Calculated properties

Zr₅₀N₄₀Ta₁₀ glass | r2SCAN (remark: a learned potential made the glass; some cells are partly ordered) | phonon heat capacity Cv(500 K) in the harmonic approximation 0.335 J/g·K | phonon heat capacity Cv(600 K) in the harmonic approximation 0.342 J/g·K
amorphous In50Hf26Zr24 oxide | r2SCAN+rVV10 (remark: a learned potential made the glass) | phonon heat capacity Cv(500 K) in the harmonic approximation 0.404 J/g·K | phonon heat capacity Cv(600 K) in the harmonic approximation 0.416 J/g·K